[AM05] CaZn2O3 (calcium zinc oxide) (I-4m2) (remark: doubtful): m_h* (harmonic average over directions) = 2.045 mₑ
[r²SCAN+rVV10] C10H2F4O2S (P-1) (remark: doubtful): m_h* (harmonic average over directions) = 7.735 mₑ
[LAK] Ti3Pt2NiSi3 (P3m1), +2% uniaxial strain along [11-20], other dimensions held: m_h* (harmonic average over directions) = 0.875 mₑ
[PBEsol] LaY4ScO9 (lanthanum yttrium scandium oxide) (Cm) (remark: doubtful): m_h* (harmonic average over directions) = 3.745 mₑ
[LDA] BaHfBi2O8 (barium hafnium bismuth oxide) (C2/m) (remark: doubtful): m_h* (harmonic average over directions) = 4.279 mₑ
[GLLB-SC] ordered Si1.5Ge0.5C (Cmc21): m_h* (harmonic average over directions) = 0.663 mₑ
[HSE06] Pb2Cd4Se3Te3 (Cm) (remark: doubtful): m_h* (harmonic average over directions) = 0.617 mₑ
[TPSS] indium borate (R-3c), on the lattice of FeBO3: m_h* (harmonic average over directions) = 1.318 mₑ
[r2SCAN] LiCd2GaS4 (lithium cadmium gallium sulfide) (I-4), +3% biaxial strain in the (001) plane: m_h* (harmonic average over directions) = 0.549 mₑ, E_strained − E_unstrained = 7.123 meV/atom, average of the two in-plane principal stresses (tension taken as positive) = 1.654 GPa
[r²SCAN+rVV10] C5H10N2Te2 (C2/c), at 6 GPa: m_h* (harmonic average over directions) = 0.709 mₑ
[LDA] HfSn2S6, sheet, +4.8% biaxial strain in its plane (remark: doubtful): m_h* (harmonic average over directions) = 1.376 mₑ
[PBEsol] Rb2NiBrCl2I (Amm2), on the lattice of Rb2PdBrCl2I (remark: doubtful): m_h* (harmonic average over directions) = 3.843 mₑ